Calculations on a neutral Ge vacancy (next to 4 Ge, 5 Pd and 1 Zr) in ZrPd3Ge3Si in Pm (32-atom cell, from the pure elements) with PBEsol yield a formation energy of 0.74 eV.

In experiments on SiC (P63mc), the band gap is 3.2 eV (4H, 300 K). Calculations on 4H-silicon carbide with HSE06 yield a calculated band gap of 3.22 eV.

Calculations on Y8P3Te4Se in R-3m with vdW-DF3-opt2 yield a density of states within about 0.4 eV of the Fermi level of 0.384 states/eV per atom.

Calculations on Al$_4$GaZn$_3$ in R-3m with HISS yield a volume of 15.8 Å³ per atom.